Simulation summary

Ba$_4$P$_2$O (space group Cmce); HSE06 with spin-orbit coupling where it matters, averaged at 300 K, over all directions; HSE06 mean hole effective mass m$_h$* 0.89 mₑ
ordered CdTe$_{0.5}$Se$_{0.25}$S$_{0.25}$ (space group I$\bar{4}$), carriers: holes; HSE06 with spin-orbit coupling where it matters, averaged at 300 K, over all directions; HSE06 mean hole effective mass m$_h$* 0.66 mₑ
wurtzite zinc(II) selenide (space group P6$_3$mc); HSE06 with spin-orbit coupling where it matters, averaged at 300 K, over all directions; HSE06 mean hole effective mass m$_h$* 0.79 mₑ [experiment: ZnSe (phase not stated): hole mass 0.6 m_e (300 K, zincblende and wurtzite not distinguished)]
barium zinc oxysulfide (space group Cmcm); HSE06 with spin-orbit coupling where it matters, averaged at 300 K, over all directions; HSE06 mean hole effective mass m$_h$* 0.82 mₑ